orthorhombic aluminum tantalum oxide (Al2TaO5) in #58 by r2SCAN => theoretical smallest valence-to-conduction band separation at the same k-point 1.04 eV
trigonal cobalt hafnium sulfide (CoHfS3) in #164 by r2SCAN+rVV10 => theoretical smallest valence-to-conduction band separation at the same k-point 0.18 eV
rhombohedral CsCN in #160 by HSE06 => theoretical smallest valence-to-conduction band separation at the same k-point 7.07 eV
cubic lithium magnesium aluminum phosphide (Li3Mg3AlP4) in #216 by r2SCANh => theoretical smallest valence-to-conduction band separation at the same k-point 2.45 eV, density ρ 1.95 g cm⁻³, signed distance to the hull of all other phases (positive above) 20 meV/atom
ZrNbO4 in C2/m by HSE06 => theoretical smallest valence-to-conduction band separation at the same k-point 1.71 eV, density ρ 5.85 g cm⁻³
monoclinic AgH2F3 in #15 by HSE06 => theoretical smallest valence-to-conduction band separation at the same k-point 4.35 eV
Gd2S3-type Y2O3 in Pnma by r2SCANh => theoretical smallest valence-to-conduction band separation at the same k-point 4.13 eV, theoretical band gap with SOC 4.12 eV, density ρ 5.89 g cm⁻³, signed distance to the hull of all other phases (positive above) 104 meV/atom; vs observed: Y2O3 (Ia-3): band gap = 5.6 eV (approximate), band gap = 5.7 eV; Y2O3 (cubic, Ia-3): density = 5.03 g/cm³ (X-ray density)
Sr3Si2O7 in I4/mmm by HSE06 => theoretical smallest valence-to-conduction band separation at the same k-point 6.21 eV
MgMo2O7 in Pa-3 by HSE06 => theoretical smallest valence-to-conduction band separation at the same k-point 5.13 eV
monoclinic AgHf2O3(BO3) in #14 by HSE06 => theoretical smallest valence-to-conduction band separation at the same k-point 3.30 eV, density ρ 8.32 g cm⁻³
ilmenite CoMnO3 by r2SCAN+U => theoretical smallest valence-to-conduction band separation at the same k-point 1.54 eV
triclinic BaHg2(AsO4)2 in #2 by HSE06 => theoretical smallest valence-to-conduction band separation at the same k-point 2.64 eV